low-density a-InGaZnO₄ (ρ = 4.75 g/cm³), O atom (bonded to 1 In, 1 Ga and 1 Zn; 2.46 Å from the defect) at an O vacancy holding two H (charge +2; as one H on metal and a hydroxyl; the missing O was bonded to 2 In, 1 Ga and 1 Zn; nearest metals Ga at 1.9 Å, In at 2.2 Å, In at 2.6 Å, Zn at 2.6 Å and Zn at 3.5 Å)
functional: LAK on r2SCAN geometries
remark: such values missed their lab check; a learned potential made the glass
¹⁷O quadrupole coupling constant (C_Q): 5.23 MHz